Formula & System & Method & Remark & Transition level above valence band of Ge (-2/-3) [eV] \\
\hline
Ge vacancy near the Al$_2$O$_3$/Ge(001) interface & 7.6 Å into the Ge from interface 1, the upper (001) face of Ge against Al2O3, at a site bonded to 4 Ge & r²SCAN & one site in one model; one charge is only metastable; a nearby site is lower; a lower state of another sort isn't counted; not converged with the cell's size; the same calculation in HSE06 missed its lab check & 0.46 \\